Calculated properties

* Zr in P6_3/mmc, vacancy-mediated potassium diffusion, Zr-site substitutional–vacancy pair, vacancy also on the Zr site: r2SCAN local magnetic moment on K in the transition state 0 μ_B, saddle-point relaxation volume -0.7 Å³, shortest K–Zr separation in the transition-state geometry 3.19 Å